Computed values

## acetylacetone (enol) adsorbed on α-cristobalite SiO2(101) with 4.9 F per nm², adsorbed without dissociation, 0.61/nm²
CCSD(T)-corrected RPA+rSE//r2SCAN+rVV10 results
remark: not checked against measurements
adsorption energy (negative if bound): -0.49 eV

## In₂O₃ (cubic, Ia-3) with 6.25% Sc occupancy of the In sublattice (1.9×10²¹ cm⁻³), periodic supercell, dopant charge state q = 0, site next to 6 O, undoped r2SCAN cell parameters, site point group 2, SOC not included
r2SCAN meta-GGA results
remark: not checked against measurements; another form is close in energy, and other methods may prefer it
free-carrier-to-dopant ratio n_free/N_dop (carriers in host bands): 0.00

## non-polar orthorhombic (Pbcn) HfO2 with Zr on 50% of the cation sites, with the dopants filling adjacent cation planes in turn, normal to the polar phase's b axis, Hf₁₆Zr₁₆O₆₄ periodic cell, no epitaxial constraint, relaxed lattice
HSE06 on r2SCAN+rVV10 geometries results
remark: not checked against measurements
ΔE vs. Pca2_1: 19.6 meV per formula unit

## gaseous Nb(O)H2, name: dihydridooxoniobium
ωB97X-D3(BJ) results
ω_harm (mode 1 of 6, numbered by increasing wavenumber): 502 cm⁻¹
ω_harm (mode 2 of 6, numbered by increasing wavenumber): 558 cm⁻¹
ω_harm (mode 3 of 6, numbered by increasing wavenumber): 635 cm⁻¹
ω_harm (mode 4 of 6, numbered by increasing wavenumber): 1081 cm⁻¹
ω_harm (mode 5 of 6, numbered by increasing wavenumber): 1780 cm⁻¹
ω_harm (mode 6 of 6, numbered by increasing wavenumber): 1812 cm⁻¹